DFT results

According to PBEsol+U, AuScO2 [R-3m] (on the lattice of AgScO2) has a mean electron effective mass of 0.60 m_e.
At the DFT (PBEsol) level, monoclinic Ba2N6BrF [Pm] shows a formation energy of -1.14 eV/atom.